Calculated properties

crystal & method & remark & segregation energy from the Mo lattice interior, most stable bulk site as reference (negative = stable segregation) [eV] \\
\hline
N diffusion along the Σ3 (110) twist grain boundary in bcc Mo & r²SCAN & this method missed its lab check & -1.37 \\